Simulation summary

Formula; Space group; Case; Functional; Substitution energy [eV]
tetragonal InGaAl₂N₄; #112; germanium atom occupying an indium lattice site (GeIn), 1 in every 4 substituted; SOGGA; 0.75
cubic Laves phase TiCo₂; -; indium atom occupying a titanium lattice site (InTi), 1 in every 8 substituted; SCAN+rVV10; 1.26
AgCu4Al3; Pmma; Au substituting for Ag, 1 in 4; GGA-PBEsol; -0.51
tetragonal YNb₂Pd₉; #123; tungsten atom occupying a niobium lattice site (WNb), 1 in every 8 substituted; r²SCAN; 2.20